First-principles data

| Compound | Symmetry | Theory | E_f [eV/atom] |
|---|---|---|---|
| rhombohedral TcNiO3 | R-3 | r2SCAN+U | -1.48 |
| orthorhombic MoNbF8 | Cmmm | r2SCAN+U | -3.00 |
| triclinic Th2I5BrCl2 | P1 | r2SCAN+rVV10 | -1.73 |
| Li4B3N3Se2 | R32 | r2SCAN | -1.35 |